Task: estimate the r2SCAN+SOC result for the Ti1 W2 (001) surface (I4/mmm) (film thickness 14.2 Å).
Answer: work function φ 4.1 eV

Q: What does r²SCAN give for the (11-20) surface of β-USi2 (P6/mmm) (4.0 Å film)?
A: The work function φ is 4.2 eV.
When USi2 (phase not stated) is measured, the work function is 3 eV (thermionic emission).

Q: What does HSE06+D3(BJ) give for a sheet of Ir1 Ni3 Se8 (P-3m1) (2-layer-thick film)?
A: The work function φ is 5.5 eV.

Q: What does r²SCAN give for the C6 Mo1 Ti5 (010) surface (C2/m) (film thickness 4.6 Å)?
A: The work function φ is 3.9 eV.